| Formula | Functional | Remark | Thermodynamic threshold energy at 0 K [eV] |
|---|---|---|---|
| the gas-phase dissociative ionization e⁻ + PH2(NEt2) → PH(NEt2) + H⁺ + 2 e⁻ | B2GP-PLYP-D3(BJ)//ωB97X-D3(BJ) | not checked against measurements | 16.57 |
| the gas-phase dissociative ionization e⁻ + ZrMe(OMe) → ZrMe + OCH3⁺ (rearranged) + 2 e⁻ | r2SCAN-D4//ωB97X-D3(BJ) | not checked against measurements; a ground state's spin is unsure | 12.35 |